Simulation summary

MoO2Cl2* → MoO2Cl* + Cl* on Mo(110) precovered with 3.6 CH3/nm², surface cell area 1.12 nm² | harmonic transition-state theory on r2SCAN+rVV10//rev-vdW-DF2 (remark: the same calculation in rev-vdW-DF2 missed its lab check on clean surfaces' barriers; may be too fast, as any rise to the separated fragments isn't counted) | log10 of the forward rate constant in s⁻¹ at 200 °C: 9.4 | log10 of the forward rate constant in s⁻¹ at 300 °C: 9.9 | log10 of the forward rate constant in s⁻¹ at 400 °C: 10.3 | log10 of the reactive sticking coefficient at 300 °C, neglecting site blocking by the layer: 0.0
Si(110) at 1 ML H coverage (one H on every top-layer Si), reaction PH2(tBu) → PH(tBu)* + H* (opening one of the surface's Si-Si bonds; PH2(tBu) = (tert-butyl)phosphine), lateral cell area 1.25 nm², under 10 Pa of gas | transition-state theory on r2SCAN+rVV10 (remark: this method missed its lab check on sticking probabilities; the product can fall back, so it assumes a further step that takes 1 s) | log10 of the net rate per site in s⁻¹ at 150 °C, ignoring competing reactions: -15.9 | log10 of the net rate per site in s⁻¹ at 250 °C, ignoring competing reactions: -14.8 | log10 of the net rate per site in s⁻¹ at 350 °C, ignoring competing reactions: -14.5 | log10 of the net rate per site in s⁻¹ at 450 °C, ignoring competing reactions: -14.2
SiMe3(NMe2) adsorbed on bare monoclinic ZrO2(-111), 0.75 intact molecules per nm² | r2SCAN+rVV10 (remark: not checked against measurements) | ΔE_ads (negative means binding): -1.34 eV
lead zirconate titanate 50/50 [R3m, #160], Mo_Pb, 3a site, CN = 9 (O), d_avg = 2.77 Å | r2SCAN with HSE06 band edges (remark: a lower state may be missing; less sure for a partly filled d or f shell; the host's gap is unsure) | transition level (4+/3+) above Ev: 1.84 eV | transition level (4+/3+) below Ec: 2.03 eV | triple donor level (3+/2+) above Ev: 2.11 eV | triple donor level (3+/2+) below Ec: 1.77 eV | double donor level (2+/+) above Ev: 2.43 eV | double donor level (2+/+) below Ec: 1.45 eV
clean RuAl(110) surface, C atom (bonded to 2 H, C and Ga, and to Ru of the surface) of intact adsorbed GaEt3, adsorbate coverage of 1.00 per nm² | r2SCAN on r2SCAN+rVV10 geometries (remark: partly dissociated, with a bond stretched by over 18%; at best metastable, as a reacted form is lower) | ground-state q_Bader(C): -0.41 e | Bader charge of C with the core hole (hole charge included): -1.17 e | Bader electrons gained by the adsorbate upon core-hole creation (overestimates the charge transfer): 0.58
monoclinic hafnium(IV) oxide [P21/c, #14], Br_O, 3-coordinate O site, mean O–Hf bond length 2.08 Å, spin-only moments 0 μB (charge +5) and 1 μB (charge +4) | DFT-HSE06 (remark: it has rearranged away from the named sites; one charge is never the lowest (negative U); an unsure charge correction; the host also self-traps holes; such energies were too low in their lab check) | vertical absorption energy for exciting a valence band electron to the defect at charge +5: 2.41 eV
reaction Ir(C2H4)2(acac)* → Ir(CH3C(O)CC(CH3)O)(C2H4)2* + H* on Ir(111), acac: acetylacetonate | rev-vdW-DF2 (remark: this method puts whole depositions too far uphill) | ΔrE for separately adsorbed species: -0.45 eV
interstitial O in amorphous InGaZnO4 of low density (5.24 g/cm³), at a site where it rests at charge 0 as a peroxide ion, with O bonded to Ga at 1.94 Å, Ga at 1.97 Å, and O bonded to Zn at 1.97 Å, In at 2.34 Å | DFT-HSE06 (remark: a learned potential made the glass; not checked against measurements, and a related check on crystals missed; a single hole may be bound too weakly; one site in one model; includes a lasting rearrangement of the glass) | effective correlation energy U: -0.25 eV